Computed values

When Va_Cl in CdC₄N₂H₄Cl₂ (C2/m, #12) is calculated with DD-RSH-CAM (remark: further charges may be stable), the E(+/0) - E_VBM is 4.57 eV, the donor ionization energy (+/0) is 1.16 eV, the acceptor ionization energy (0/-) is 4.85 eV and the E_CBM - E(0/-) is 0.88 eV.
We ran HSE06 on Va_H in C₁₆H₆O₈Pb₂ (C2/m, #12) (8j, frac. coords. 0.09 0.38 0.72) and found that its E(+/0) - E_VBM is 1.88 eV, its donor ionization energy (+/0) is 1.37 eV, its acceptor ionization energy (0/-) is 2.55 eV and its E_CBM - E(0/-) is 0.70 eV.